Simulation summary

At the r2SCAN+rVV10 level, a surface As atom (bonded to 2 Ga and As; 1.0 Å above the adsorbate-free surface's top heavy atom) beside reacted SF6 (split into F3S (with no bond to the surface) and 3 × F (on Ga)) on bare GaAs(110) surface (surface concentration Γ = 0.74 nm⁻²) (remark: other products may be lower) shows a shortest As–Ga bond length of 2.55 Å, a d_max(As–Ga) of 2.62 Å and an As-As bond distance of 2.61 Å.